tetragonal dititanium nitride (No. 136), Zn solute, chemical-potential range limited by precipitation of the pure elements or by vacancies forming spontaneously, without other compounds as competing phases; RPBE on r2SCAN geometries (remark: the same calculation in r2SCAN missed its lab check); Q (V_Ti mechanism, equilibrium, Ti-rich, from the most stable site) 5.29 eV; activation energy for Ti-vacancy-mediated diffusion at equilibrium under N-rich conditions, referenced to the most stable site 3.51 eV
cubic titanium nitride (No. 225), Os solute, chemical-potential range limited by precipitation of the pure elements or by vacancies forming spontaneously, without other compounds as competing phases; r2SCAN (remark: this method missed its lab check); Q (V_Ti mechanism, equilibrium, Ti-rich, from the most stable site) 5.49 eV; activation energy for N-vacancy-mediated diffusion at equilibrium under Ti-rich conditions, referenced to the most stable site 4.02 eV; activation energy for Ti-vacancy-mediated diffusion at equilibrium under N-rich conditions, referenced to the most stable site 3.28 eV; Q (V_N mechanism, equilibrium, N-rich, from the most stable site) 10.66 eV